{"compound": "Al4AsS3", "space_group": "I4/mmm", "method": "DFT-PBEsol", "energy of formation [eV per atom]": -0.57}
{"compound": "MgCdS2", "space_group": "R3m", "method": "DFT (LDA)", "energy of formation [eV per atom]": -1.09}
{"compound": "Li2BiIO6", "space_group": "Fm-3m", "method": "DFT-PBEsol", "remark": "doubtful: two programs disagree under PBEsol", "energy of formation [eV per atom]": -1.00}
{"compound": "SrCa2In2As4", "space_group": "C2/m", "method": "DFT-HSE06", "energy of formation [eV per atom]": -0.92}
{"compound": "SrMg2InZn", "space_group": "I4mm", "method": "SCAN", "energy of formation [eV per atom]": -0.32}
{"compound": "PbAg2Se2", "space_group": "P-3m1", "method": "DFT-r2SCAN", "energy of formation [eV per atom]": -0.33}
{"compound": "BaCuBi", "space_group": "P-6m2", "method": "AM05", "energy of formation [eV per atom]": -0.48}
{"compound": "RbAgBr2", "space_group": "P4/nmm", "method": "r²SCAN+D3(BJ)-ATM", "energy of formation [eV per atom]": -1.34}
{"compound": "Al5SbAs4", "space_group": "Immm", "method": "DFT-PBEsol", "energy of formation [eV per atom]": -0.17}
{"compound": "Ca3Cd2", "space_group": "P-3m1", "method": "DFT (LDA)", "energy of formation [eV per atom]": -0.27}
{"compound": "Mg2ScTaO6", "space_group": "R3", "method": "DFT-r2SCAN", "energy of formation [eV per atom]": -3.28}
{"compound": "CuGePO", "space_group": "R3m", "method": "DFT-HSE06", "energy of formation [eV per atom]": -0.48}
{"compound": "WNiSi2", "space_group": "Cm", "method": "DFT-PBEsol", "energy of formation [eV per atom]": -0.26}
{"compound": "TaPt2Ag", "space_group": "P4/mmm", "method": "rev-vdW-DF2", "remark": "doubtful: it includes the strain energy of another functional's geometry", "energy of formation [eV per atom]": -0.36}
{"compound": "Ta2IrCo3", "space_group": "R-3m", "method": "PET-OMat-S (machine-learned potential)", "energy of formation [eV per atom]": -0.30}
{"compound": "W2TiC2Si", "space_group": "Cm", "method": "r²SCAN+D3(BJ)", "energy of formation [eV per atom]": -0.03}
{"compound": "Ta2MnVPt4", "space_group": "Cmmm", "method": "DFT-r2SCAN", "energy of formation [eV per atom]": -0.66}
{"compound": "Nb3Pd2", "space_group": "I4/mmm", "method": "r²SCAN-L", "energy of formation [eV per atom]": -0.23}
{"compound": "Na2Cu2SSe", "space_group": "Amm2", "method": "MACE-MPA-0+D3(BJ) (machine-learned potential)", "energy of formation [eV per atom]": -0.57}
{"compound": "Au2HgSiTe4", "space_group": "I-42m", "method": "TPSS", "remark": "doubtful: it includes the strain energy of another functional's geometry", "energy of formation [eV per atom]": 0.03}
{"compound": "WSi3C4", "space_group": "Amm2", "method": "TM", "energy of formation [eV per atom]": 0.14}
{"compound": "TiNbCr4", "space_group": "F-43m", "method": "RPA@r²SCAN", "energy of formation [eV per atom]": -0.10}
{"compound": "Ga5NPAs3", "space_group": "Cm", "method": "DFT-r2SCAN", "energy of formation [eV per atom]": -0.38}
{"compound": "BaCaAu2P2", "space_group": "P-3m1", "method": "DFT-r2SCAN", "energy of formation [eV per atom]": -1.03}